Simulation summary

Co1 Mn1 Ni2 (#47), uniaxially strained by -1% along [100]; GGA-PBEsol; lattice constant a 2.437 Å; lattice constant b 3.524 Å; lattice constant c 4.937 Å; density 9.056 g/cm³; mean distance to the nearest neighbour 2.428 Å; shortest distance from Co to its first shell of neighbours 2.437 Å